First-principles data

- Au2ZnSn (Pmmn): r2SCAN meta-GGA wavelength at the reflectance minimum 630 nm, reflectivity at the dip wavelength 61 %
- La6In2Sb (P-62m): r2SCAN meta-GGA In atomic magnetic moment μ(In) -0.10 μ_B
- TiVMnCo (P4mm): r2SCAN meta-GGA interband ε_2 averaged over 800–2500 nm 24
- Tl3Mn2ScTe6 (C2/m): r2SCAN+rVV10 μ_0M_s 0.28 T, Fermi-level spin polarization 82 %